DFT results

| Crystal | Space group | Case | Method | Remark | Result |
|---|---|---|---|---|---|
| molybdenite (molybdenum(IV) sulfide) | P63/mmc | arsenic-for-molybdenum substitution (As_Mo) | r2SCAN+rVV10 with HSE06 band edges | a charge may not be stable; this method missed its lab check | transition level above valence band (-1/-2) 1.39 eV; transition level below conduction band (-1/-2) 0.09 eV |
| wurtzite AlN doped with 8.33% Gd on the cation sites | - | (0001)-oriented film at -2% biaxial strain, single Al44Gd4N48 special quasirandom structure, monodomain | PBEsol | not checked against measurements | piezoelectric constant e33 1.29 C/m²; piezoelectric constant e31 -0.74 C/m²; piezoelectric constant e15 -0.52 C/m²; piezoelectric constant e31,f of a clamped film -1.18 C/m² |
| initially bare AlN(10-10), after adsorbing 1.1 HF per nm² | - | 0.93 nm² cell | r2SCAN+rVV10 | from a provisional projection | mean H-N ICOHP (added H bonded to 1 N) -8.55 eV; mean H-N bond order ICOBI (added H bonded to 1 N) 0.86 |
| atomic Br on I-precovered Mo(110) (6.2 I/nm²) | - | surface cell area 1.12 nm² | rev-vdW-DF2 | - | net Bader charge on the adsorbate -0.50 e; work function change on adsorption -0.01 eV; highest harmonic wavenumber of the adsorbate 160 cm-1 |
| bcc Mo(110) / 3.5 O atoms per nm² / bcc W(110) junction | - | lowest layer listed first, strain within 0.3%, close-packed rows parallel | PBEsol | the same calculation in r2SCAN missed its lab check; an idealized interface | work of separation (at the weakest cut) 4.89 J/m² |
| In2O3:Ge (Ia-3, [Ge] = 9.5×10²⁰ cm⁻³, 3.12% of In sites) | - | periodic array of neutral dopants, site beside 6 O, at the undoped r2SCAN lattice, site symmetry -3 | r2SCAN | not checked against measurements; another form is close in energy, and other methods may prefer it | change from spin-orbit coupling in the Fermi level's depth in the band (undoped host with as many electrons in rigid bands) -0.001 eV |
| Si dangling bond back-bonded to three O atoms near the Si(001)/SiO2 interface, model 2 | - | 2.6 Å into the amorphous SiO2 from interface 1, total charge 0, reaction: Si• + H2 → Si-H + H | r2SCAN + harmonic transition-state theory | one path at one site in one model; the reactants have a lower arrangement; only H's modes are counted; no tunnelling; the same calculation in HSE06 missed its lab check | kinetic isotope effect on the forward rate, hydrogen over deuterium (at 125 °C) 4.5; kinetic isotope effect on the forward rate, hydrogen over deuterium (at 400 °C) 2.8 |
| wurtzite gallium(III) nitride | P63mc | hydrogen in an interstitial position next to the nitrogen self-interstitial (H_i–N_i), charge +1, C1 symmetry, local vibrational mode: the highest of 7, mainly a stretch of N-H | r2SCAN | - | share of the mode's kinetic energy (on the defect's H) 0.94; share of the mode's kinetic energy (on the defect's N) 0.06; angle of the motion from the c axis (for the defect's H) 84 degrees |
| gaseous PdOCl | - | name: chlorooxopalladium | PBE0-D3(BJ)//ωB97X-D3(BJ) | the doublet is spin-contaminated, so the true gap may differ much | electronic energy of the doublet relative to the quartet 0.26 eV |
| bare Ir(111) | - | surface Ir atom (bonded to 9 Ir, and to 2 C of the adsorbate; level with the adsorbate-free surface's top heavy atom; one of 2 alike) beside intact adsorbed benzotriazole, coverage 0.98 per nm² | r2SCAN ΔSCF on r2SCAN+rVV10 geometries | its lab check passed, but had no case like this | core-level Ir 4f7/2 binding energy (from the Fermi level, calibrated to one measured line) 60.49 eV; core-level Ir 4f7/2 binding-energy shift (relative to the substrate's own line) -0.32 eV; initial-state part of the Ir 4f7/2 shift (relative to the substrate's own line) -0.46 eV; final-state (screening) part of the Ir 4f7/2 shift (relative to the substrate's own line) 0.14 eV |
| decomposition of chemisorbed or physisorbed CH3C(O)CHCCH to surface-bound CH2C(O)CHCCH and H on Al/Ir-terminated IrAl(110) | - | - | harmonic transition-state theory on RPBE//rev-vdW-DF2 | - | log10 of the forward rate constant in s⁻¹ (200 °C) 3.0; log10 of the forward rate constant in s⁻¹ (300 °C) 4.6; log10 of the forward rate constant in s⁻¹ (400 °C) 5.7; log10 of the backward rate constant in s⁻¹ (300 °C, per site at unit coverages) 4.7 |
| Si-terminated C49-TiSi2(021) slab (cell edges a < c < b) with adsorbed CHOH | - | - | rev-vdW-DF2 | - | net Bader charge on the adsorbate -1.11 e; work function change on adsorption (one adsorbate per 1.36 nm²) -0.19 eV; highest harmonic wavenumber of the adsorbate 3388 cm-1 |